| compound | symmetry | case | theory | electron affinity [eV] | measured |
|---|---|---|---|---|---|
| ordered Sn0.5Si0.5C(11-20) surface | R3m | 6.6 Å slab | PBEsol | 4.61 | - |
| layered hexagonal AlN | P63/mmc | (10-10) surface, 14.3 Å film | PBE | 2.85 | AlN (phase not stated): electron affinity = 1.9 eV (clean surface, approximate) |
| Sb2AsS2(110) surface | C2/m | 7.3 Å slab | PBEsol | 4.23 | - |
| ordered Sn0.5Ge0.25Si0.25(11-20) surface | R3m | hydrogen-terminated film, 6.4 Å thick | PBEsol | 3.51 | - |
| high-temperature clinoenstatite (MgSiO3) | C2/c | (001) surface, 7.4 Å film | PBE | 3.26 | - |
| HfO2 | - | slab model of the (100) surface, approximately 12 Å thick, with S on the outermost O sites | LDA | 5.30 | - |
| InSb | - | (110) film, about 11 Å thick | PBE | 3.86 | - |
| Mg3STe2(11-20) surface | P3m1 | 10.9 Å slab | HSE06@PBE | 3.07 | - |